First-principles data

1. Ag4Mn3O8Zn (C2/m): PBE+U net moment 0.7 μB/atom
2. CoAl2 (P-3m1): GGA-PBEsol net moment 0.2 μB/atom
3. KNi4Sn2 (I4/mcm): GGA-PBE net moment 0.0 μB/atom
4. monoclinic Cr3Te4, AFM, alternating (010) planes: GGA-PBE net moment 0.0 μB/atom; vs lab value: Cr3Te4 (monoclinic, C2/m): saturation moment per atom 0.986 μB
5. AlCo3 (P-6m2), lattice fixed to that of FeCo3: GGA-PBE net moment 1.0 μB/atom
6. HfN4VZr2 (Pmm2), -1.2% uniaxial deformation along [010]: GGA-PBE net moment 0.2 μB/atom
7. L12 FeNi3 (Pm-3m), -4.5% biaxial strain parallel to (001): LDA net moment 1.2 μB/atom; vs lab value: unstrained FeNi3 (Cu3Au type, Pm-3m): saturation moment per atom 1.2 μB (ordered, approximate)
8. GeFe4O7 (P3): PBE+U net moment 0.1 μB/atom